Simulation summary

monoclinic WMoN (P2/m, monoclinic)
functional: GGA-PBE
calculated energy band gap: 0.00 eV